Calculated properties

Within PBEsol, La$_{2}$NiZnSb$_{4}$ (P$\bar{4}$m2) (at 2 GPa) is found to have a ΔV/V$_{0}$ of -2.581 %.